When Cs2SeS2 (Cmc21, no. 36) (-1% [001] uniaxial strain) is calculated with SevenNet-0 (machine-learned potential), the energy relative to the unstrained cell is 0.121 meV/atom and the uniaxial stress, positive in tension is -0.099 GPa.